| Crystal | Space group | System | Functional | Remark | Result |
|---|---|---|---|---|---|
| perovskite-type BaTiO3 in which bismuth replaces 2 of the barium atoms and scandium replaces 2 of the titanium atoms in 8 formula units | - | one quasi-random cell, stress-free, space group Cm, pseudocubic axes a ≤ b ≤ c | r2SCAN+rVV10 | not checked against measurements | a-axis length 3.989 angstrom; b-axis length 3.989 angstrom; c 4.155 angstrom; formula unit volume Vfu 66.13 Å^3; average inter-octahedral bond angle at the shared anions 169.8 °; greatest deviation of any interaxial angle from 90° 0.3 ° |
| MoP (molybdenum phosphide) | #187 | Os dopant on a P site (Os_{P}) | PBEsol on r2SCAN geometries | not checked against measurements | defect formation energy of dissolved Os, chemical potentials fixed by bulk Os and bulk P 5.28 eV |
| a-HfO2 with F (reconstructed) | - | recoil ejection of O from the surface, kick along the outward normal to the O atom, which has 2 O-Hf bonds to the surface and lies 2.49 Å below the highest atom, 1.19 nm² cell at 0 K, one trajectory after a recoil of 13.32 eV | r2SCAN molecular dynamics | a learned potential made the glass | potential energy gain after 45.45 fs 10.27 eV; potential energy gain after 56.44 fs 10.81 eV |
| TaN (tantalum nitride) | #187 | vacancy-assisted Au migration, on N's site, paired with a vacancy of N | PBEsol on r2SCAN geometries | the same calculation in r2SCAN missed its lab check; may not be converged with the cell's size | activation energy of diffusion at a fixed vacancy concentration 2.87 eV |
| slab model of the orthorhombic Pca21 ZrO2 (100) surface (free-standing, 3 cation layers) | - | polar axis c, bare | r2SCAN+rVV10 | this method missed its lab check; it may have no barrier to the lower form; only metastable | Δd_1,2/d_bulk (cation layers counted from the higher-vacuum-level face) -1.3 %; Δd_2,3/d_bulk (cation layers counted from the higher-vacuum-level face) 2.1 % |
| regular As-As bond near the Al2O3/As-terminated GaAs(001) interface | - | 1.0 Å into the GaAs from interface 1, the upper As-terminated (001) face of GaAs against Al2O3, at a site bonded to 1 As + 2 Ga, Fermi level at the VBM of GaAs | HSE06 | one site in one model; not checked against measurements | charge-state 0 formation energy measured from the as-built neutral site 0.01 eV; charge-state -1 formation energy measured from the as-built neutral site 1.53 eV |
| interstitial H near the interfaces of ZrO2 over SiO2 on Si(001) | - | 0.7 Å into the amorphous SiO2 from interface 2, the first interface of SiO2 with ZrO2, bonded to 1 O at charge +1, bonded to 1 Zr at charge -1 | TASK | one site in one model; one charge is only metastable; the H stays a proton, with its electrons on the stack's own atoms; the same calculation in HSE06 missed its lab check | +1/0 CTL with respect to the VBM of Si 2.60 eV |
| one NO molecule on free-standing graphene with a six-atom pore (one ring) | - | - | r2SCAN+rVV10 | r2SCAN+rVV10 missed its lab check on the few such cases measured; one such state, which may not be the lowest | energy relative to the free gas, dissociated and chemisorbed -7.61 eV |